Simulation summary

DFT (PBE) predicts that L10 MnPd ([100]–[001] shear strain: +4.5%) has an average nearest-neighbor distance ⟨d_NN⟩ of 2.676 Å, a shortest bond length from Mn to its first coordination sphere of 2.676 Å and a maximum distance from Mn to its first-shell neighbors of 2.849 Å. DFT (PBE) gives HfSi₄TiW₂ (space group Pm, No. 6) (biaxially strained by +0.5% in the (001) plane) a D(E) averaged from about 0.2 eV below to about 0.2 eV above E_F of 0.329 states/eV per atom. rev-vdW-DF2 gives Ge₄SSe₃ (space group Pm, No. 6) (at 6 GPa) a lattice parameter along the a axis of 4.076 Å, a cell length b of 3.777 Å, a length of lattice vector c of 10.39 Å, a density of 5.810 g/cm^3 and an average nearest-neighbor distance ⟨d_NN⟩ of 2.514 Å. DFT (LDA) gives HfN₂OTi₂ (space group I4mm, No. 107) (biaxially strained by -3% in the (001) plane) a theoretical VBM–CBM gap of 0.00 eV. EAM (force field) gives Ag₉Ni (space group P6̄m2, No. 187) a C44 of 24.58 GPa, a Voigt-Reuss-Hill Poisson ratio ν_VRH of 0.365, a polycrystalline longitudinal sound velocity of 3.835 km s⁻¹, a polycrystalline transverse sound velocity of 1.770 km s⁻¹ and a Debye temperature from elastic wave velocities of 232.3 K. Stillinger-Weber (force field) predicts that Cd₂SeTe (space group R3m, No. 160) (biaxially strained by +3% in the (0001) plane) has a lowest Γ-point phonon frequency excluding acoustic modes (imaginary reported as negative) of 61.84 1/cm. DFT (PBEsol) predicts that a sheet of Sn3S4Se2 has a m_h* (harmonic average over directions) of 0.397 mₑ. DFT (PBE) predicts that Ag₂PdSn (space group Pm, No. 6) has a volume of 18.3 Å³ per atom.